Calculated properties

Pt3VS4Se4, In-on-Pt substitution (next to 3 S and 3 Se) in a sheet, substitution level 1/9
functional: HLE17
total magnetic moment per cell: 2 μ_B
maximum spin magnetic moment on a single atom: 1.661 μ_B

rhombohedral FeLa2LiO6 (R-3), Pd-on-Li substitution, substitution level 1/4
functional: TASK
remark: not the ground state
total magnetic moment per cell: 15.01 μ_B
maximum spin magnetic moment on a single atom: 3.474 μ_B

rhombohedral silver tantalate (R-3c), Zr-on-Ta substitution, substitution level 1/8
functional: DD-PBE0
remark: doubtful
total magnetic moment per cell: 1 μ_B

Ga2SeTe2 (Cc), As substituting for Se, 1 in 6
functional: PBEsol
total magnetic moment per cell: 0.988 μ_B
maximum spin magnetic moment on a single atom: 0.345 μ_B